Computed values

[harmonic transition-state theory on r²SCAN+rVV10//rev-vdW-DF2] the reaction CH2CO* + O* → CHCO* + OH* on Ir(111) (remark: the same calculation in rev-vdW-DF2 missed its lab check on barriers): log10 k_fwd (s⁻¹ per site, unit coverages) at 200 °C = -0.1, log10 k_fwd (s⁻¹ per site, unit coverages) at 300 °C = 2.3, log10 k_fwd (s⁻¹ per site, unit coverages) at 400 °C = 4.1, base-10 logarithm of the per-site reverse rate constant in s⁻¹ at 300 °C and unit coverages = 2.4
[a collision-limit estimate on ωB97M(2)//PBE0-D3(BJ)] the gas-phase reaction ScCl → Sc + Cl (remark: not checked against measurements; a ground state's spin is unsure): maximum possible log10 k∞ at 200 °C, k∞ in s⁻¹ = -31.8, maximum possible log10 k∞ at 300 °C, k∞ in s⁻¹ = -23.5, maximum possible log10 k∞ at 400 °C, k∞ in s⁻¹ = -17.7
[r²SCAN+rVV10] a-TiO2 (4.1 OH/nm²), reaction C4H9S* → C4H8 + S* + H* at a full inhibitor layer of butanethiol (bound by BuSH + OH* → C4H9S* + H2O; 2.7 per nm²), 1.46 nm² cell (remark: one patch of a glass that a learned potential made): transition-state Bader charge of the reacting O atom = -1.15 e, transition-state Bader charge of the reacting S atom = -0.86 e, transition-state Bader charge of the reacting H atom = 0.41 e
[optB88-vdW//rev-vdW-DF2] HCO adsorbed on the Mo(110) surface at an ethylbenzene precoverage of 1.7 nm⁻², 1.75 nm² cell, PhEt: ethylbenzene (remark: the same calculation in rev-vdW-DF2 missed its lab check on clean surfaces; the search may have missed a lower arrangement of the layer): E_f [CH4(g)/H2O(g)/H2(g) reference] = 0.13 eV
[HSE06 on r²SCAN geometries] a-InGaO (In:Ga = 2:1), Ga atom (bonded to 4 O; 3.76 Å from the defect) at interstitial H (charge +1; as a hydroxyl; nearest metals Ga at 2.4 Å, In at 2.7 Å, Ga at 2.8 Å, Ga at 3.0 Å and In at 3.2 Å) (remark: such values missed their lab check; a learned potential made the glass): C_Q (e²qQ/h) of ⁷¹Ga = 17.3 MHz
[transition-state theory on r²SCAN+rVV10] clean (0001) surface of ruthenium, reaction [C4H7O2]* + HfCp(NMe2)3 → NMe2* + [C4H7O2]Hf(C5H5)(NMe2)2* (HfCp(NMe2)3 = (cyclopentadienyl)tris(dimethylamido)hafnium) at a full inhibitor layer of butanoic acid (bound by nPrCOOH → C4H7O2* + ½ H2; 6.3 per nm²), 1.57 nm² cell, gas at 10 Pa (remark: not checked against measurements; a surface atom is drawn up, over an unknown barrier; from a constrained structure, not a true saddle; with estimated vibrations): log10 of the frequency factor for reaction of the adsorbed molecule in s⁻¹ at 250 °C = 8.4, log k (base 10, k in s⁻¹) for the surface reaction from the adsorbed state at 250 °C = -107.0
[HSE06//r²SCAN+rVV10] otherwise clean, siloxane-terminated (0001) surface of α-quartz SiO2 at an adsorbed HBr coverage of 1.4 nm⁻², 1.44 nm² cell (remark: a rebuilt layer, which a real surface needn't reach): change in vacuum level on surface modification, aligned to the potential in the slab interior = -0.29 eV
[HSEsol] IGZO (P2/m), Va_Ga-Va_O pair, with its cations ordered, in its lowest form at each charge (remark: not checked against measurements): P_min (q = -1, E_F at VBM), lowest principal value of the elastic dipole tensor P_ij (P > 0 for expansion) = -1.8 eV, elastic dipole P_mid (intermediate eigenvalue, positive for outward expansion of the crystal), charge -1, E_F = VBM = 7.2 eV, P_1 in the -1 charge state for E_F = E_v (elastic dipole principal values ordered P_1 ≥ P_2 ≥ P_3, positive for dilatation of the crystal) = 9.0 eV